Computed values

* silver indium diselenide [#166], Bi_Se center, 1 in 26: DFT (PBEsol) density of states within about 0.4 eV of the Fermi level 0.331 states/eV per atom
* NbRhP [#62], neutral O_i center, 24-atom cell: optPBE-vdW density of states within about 0.4 eV of the Fermi level 0.557 states/eV per atom